Simulation summary

Within r2SCAN, the (11-20) surface of TiW2CN2 [P-6m2] (7.2 Å film) is found to have a surface energy γ of 3.5 J m-2.

Within r2SCAN+rVV10, a bromine-for-sulfur substitution (Br_S) (site 3 of 3) in ordered VS₁.₅Se₀.₅ [P3m1, no. 156] (1 in 12) is found to have an average DOS within approximately ±0.4 eV of the Fermi level of 0.255 states/eV per atom, a spin polarization near the Fermi level of -34.31 %, a net spin magnetization integrated over the cell of 6.507 Bohr magnetons and a maximum spin magnetic moment on a single atom of 0.999 Bohr magnetons.